1. near-interface O vacancy in Al2O3/GaN(0001), 4.8 Å into the amorphous Al2O3 from interface 1, the Ga face, (0001), of GaN against Al2O3, total charge +2, reaction: H in the O vacancy + H on a nearby anion → the vacancy + H2: r2SCAN + harmonic transition-state theory (remark: one path at one site in one model; only H's modes are counted, with one too many at the saddle; no tunnelling; not checked against measurements) kinetic isotope effect on the forward rate, hydrogen over deuterium (at 125 °C) 2.8, kinetic isotope effect on the forward rate, hydrogen over deuterium (at 400 °C) 1.7, kinetic isotope effect on the reverse rate, hydrogen over deuterium (at 125 °C) 1.7, kinetic isotope effect on the reverse rate, hydrogen over deuterium (at 400 °C) 1.5
2. near-interface O vacancy in Al2O3/Al0.25Ga0.75N(0001), 4.8 Å into the amorphous Al2O3 from interface 1, the Ga face, (0001), of Al0.25Ga0.75N against Al2O3, total charge +2, reaction: H in the O vacancy + H on a nearby anion → the vacancy + H2: r2SCAN + harmonic transition-state theory (remark: one path at one site in one model; only H's modes are counted, with one too many at the saddle; no tunnelling; not checked against measurements) kinetic isotope effect on the forward rate, hydrogen over deuterium (at 125 °C) 2.8, kinetic isotope effect on the forward rate, hydrogen over deuterium (at 400 °C) 1.7, kinetic isotope effect on the reverse rate, hydrogen over deuterium (at 125 °C) 1.7, kinetic isotope effect on the reverse rate, hydrogen over deuterium (at 400 °C) 1.5
3. O vacancy near the interface of orthorhombic HfO2(100) on amorphous SiO2, 0.3 Å into the orthorhombic HfO2 from interface 2, total charge +1, reaction: H in the O vacancy → the vacancy + H on a nearby anion: r2SCAN + harmonic transition-state theory (remark: one path at one site in one model; only H's modes are counted; no tunnelling; not checked against measurements) kinetic isotope effect on the forward rate, hydrogen over deuterium (at 125 °C) 2.1, kinetic isotope effect on the forward rate, hydrogen over deuterium (at 400 °C) 1.7, kinetic isotope effect on the reverse rate, hydrogen over deuterium (at 125 °C) 4.2, kinetic isotope effect on the reverse rate, hydrogen over deuterium (at 400 °C) 2.5
4. three-coordinated Si defect (2 × Si, 1 × O neighbors) near the interface of Si(001) with HfSiO4, 0.7 Å into the Si from interface 1, the upper (001) face of Si against HfSiO4, total charge +1, reaction: Si-H + H on an anion → bare Si + H2: r2SCAN + harmonic transition-state theory (remark: one path at one site in one model; the reactants have a lower arrangement; only H's modes are counted, with one too many at the saddle; no tunnelling; the same calculation in HSE06 missed its lab check) kinetic isotope effect on the forward rate, hydrogen over deuterium (at 125 °C) 1.8, kinetic isotope effect on the forward rate, hydrogen over deuterium (at 400 °C) 1.3
5. unbroken Al-Sn bond near the interface between amorphous Al2O3 and SnO(001), 0.7 Å into the SnO from interface 1, total charge 0, reaction: Al-Sn + HCl → Al-Cl + H-Sn: r2SCAN+rVV10 + harmonic transition-state theory (remark: one path at one site in one model; only H's modes are counted; no tunnelling; not checked against measurements) kinetic isotope effect on the forward rate, hydrogen over deuterium (at 125 °C) 2.1, kinetic isotope effect on the forward rate, hydrogen over deuterium (at 400 °C) 1.7, kinetic isotope effect on the reverse rate, hydrogen over deuterium (at 125 °C) 2.2, kinetic isotope effect on the reverse rate, hydrogen over deuterium (at 400 °C) 1.7
6. near-interface V_O, amorphous Al2O3 on 1L WSe2, 1.7 Å into the amorphous Al2O3 from interface 1, total charge 0, reaction: the O vacancy + H2 → 2 H on its cations: r2SCAN+rVV10 + harmonic transition-state theory (remark: one path at one site in one model; may include a change elsewhere in the stack; only H's modes are counted; no tunnelling; not checked against measurements) kinetic isotope effect on the forward rate, hydrogen over deuterium (at 125 °C) 2.7, kinetic isotope effect on the forward rate, hydrogen over deuterium (at 400 °C) 2.2, kinetic isotope effect on the reverse rate, hydrogen over deuterium (at 125 °C) 2.4, kinetic isotope effect on the reverse rate, hydrogen over deuterium (at 400 °C) 1.7
7. Si-centred dangling bond with O₂Si back-bonds near the interface of SiO2 grown on Si(111), 1.4 Å into the amorphous SiO2 from interface 1, total charge -1, reaction: Si-H + H in a bond of the channel → bare Si + H2: r2SCAN + harmonic transition-state theory (remark: one path at one site in one model; the bonds that change differ from those named; a lower spin state wasn't relaxed; only H's modes are counted; no tunnelling; the same calculation in HSE06 missed its lab check) kinetic isotope effect on the forward rate, hydrogen over deuterium (at 125 °C) 2.6, kinetic isotope effect on the forward rate, hydrogen over deuterium (at 400 °C) 1.8, kinetic isotope effect on the reverse rate, hydrogen over deuterium (at 125 °C) 2.4, kinetic isotope effect on the reverse rate, hydrogen over deuterium (at 400 °C) 2.1
8. dangling bond on an As atom bonded to one Al, one Ga and one In, near the interface of Al2O3 with As-terminated In0.5Ga0.5As(001), 1.0 Å into the In0.5Ga0.5As from interface 2, the lower As-terminated (001) face of In0.5Ga0.5As against Al2O3, total charge 0, reaction: As-H → bare As + H on a nearby anion: r2SCAN + harmonic transition-state theory (remark: one path at one site in one model; may include a change elsewhere in the stack; more than one step, with one saddle converged; only H's modes are counted; no tunnelling; not checked against measurements) kinetic isotope effect on the forward rate, hydrogen over deuterium (at 125 °C) 2.3, kinetic isotope effect on the forward rate, hydrogen over deuterium (at 400 °C) 1.8, kinetic isotope effect on the reverse rate, hydrogen over deuterium (at 125 °C) 4.9, kinetic isotope effect on the reverse rate, hydrogen over deuterium (at 400 °C) 2.7
9. N vacancy near the interface of Si3N4 deposited on the polar faces of Al0.25Ga0.75N, 5.8 Å into the Al0.25Ga0.75N from interface 2, the N face, (000-1), of Al0.25Ga0.75N against Si3N4, total charge +2, reaction: H in the N vacancy → the vacancy + H on a nearby anion: r2SCAN + harmonic transition-state theory (remark: one path at one site in one model; only H's modes are counted; no tunnelling; not checked against measurements) kinetic isotope effect on the forward rate, hydrogen over deuterium (at 125 °C) 1.3, kinetic isotope effect on the forward rate, hydrogen over deuterium (at 400 °C) 1.4
10. a Si dangling bond (backed by two Si and one O) near the interface of HfO2 on Si(001), 0.6 Å into the Si from interface 2, the lower (001) face of Si against HfO2, total charge 0, reaction: among the atoms of Si-F + H2O, a step that breaks Si-F, Hf-O, O-Hf, Hf-O and O-H and forms Si-O, O-Hf, O-H, Hf-F and Hf-O: r2SCAN + harmonic transition-state theory (remark: one path at one site in one model; a more direct path may be much lower; an end point may not be fully relaxed; only H's modes are counted; no tunnelling; not checked against measurements) kinetic isotope effect on the forward rate, hydrogen over deuterium (at 125 °C) 1.5, kinetic isotope effect on the forward rate, hydrogen over deuterium (at 400 °C) 1.4